With rev-vdW-DF2, we obtain for an ordered monolayer of the amine C12H27N (R-NH2 → RNH2*, R = dodecyl) on bare Ta(110) (5.21 molecules per nm², 2 per cell) a gauche defect count of the molecular tails of 0 per cell, an average number of bonds anchoring the adsorbate to the surface of 1 per molecule and an average N–Ta bond length (molecule–surface) of 2.35 Å.